Computed values

When the reaction O-H* + SiH3(NiPr2) → O-SiH3* + HNiPr2 (SiH3(NiPr2) = (diisopropylamino)silane) on SiOCH model surface of methylated a-SiO2 (2.8 Si-CH3/nm², 1.4 OH/nm²) (1.45 nm² cell, gas at 10 Pa) is calculated with transition-state theory on HSE06-D3(BJ)//r2SCAN+rVV10 (remark: r2SCAN+rVV10 missed its lab check on sticking probabilities; one patch of a glass that a learned potential made; the slab may have a lower form), the log10 of the net rate per site in s⁻¹, ignoring competing reactions (150 °C) is 1.5, the log10 of the net rate per site in s⁻¹, ignoring competing reactions (250 °C) is 0.6, the log10 of the net rate per site in s⁻¹, ignoring competing reactions (350 °C) is 0.1 and the log10 of the net rate per site in s⁻¹, ignoring competing reactions (450 °C) is -0.3.
When the reaction N-H* + SiH3(NiPr2) → N-SiH2(NiPr2)* + H2 (SiH3(NiPr2) = (diisopropylamino)silane) on amorphous Si3N4 with 4.3 NH2 and 4.3 NH per nm² (1.16 nm² cell, gas at 10 Pa) is calculated with transition-state theory on optB88-vdW//r2SCAN+rVV10 (remark: r2SCAN+rVV10 missed its lab check on sticking probabilities; a lower path may exist; its edge-sharing tetrahedra may be unusually reactive; one patch of a glass that a learned potential made; the slab has a lower form; with estimated vibrations), the log10 of the net rate per site in s⁻¹, ignoring competing reactions (150 °C) is -9.6, the log10 of the net rate per site in s⁻¹, ignoring competing reactions (250 °C) is -8.4, the log10 of the net rate per site in s⁻¹, ignoring competing reactions (350 °C) is -7.5 and the log10 of the net rate per site in s⁻¹, ignoring competing reactions (450 °C) is -6.9.
We ran transition-state theory on optB88-vdW//r2SCAN+rVV10 on the reaction Hf(OtBu)4 → Hf(OtBu)3* + OtBu* (Hf(OtBu)4 = tetrakis(tert-butoxo)hafnium) at a full inhibitor layer of (dimethylamino)trimethylsilane (bound by SiMe3(NMe2) → SiC5H14N* + ½ H2; 1.9 per nm²), less one molecule per cell, on clean Ru(0001) surface (1.57 nm² cell, gas at 10 Pa) (remark: not checked against measurements; an unconfirmed saddle; the product can fall back, so it assumes a further step that takes 1 s; with estimated vibrations) and found that its log10 of the net rate per site in s⁻¹, ignoring competing reactions (150 °C) is -13.5, its log10 of the net rate per site in s⁻¹, ignoring competing reactions (250 °C) is -14.1 and its log10 of the net rate per site in s⁻¹, ignoring competing reactions (350 °C) is -14.6.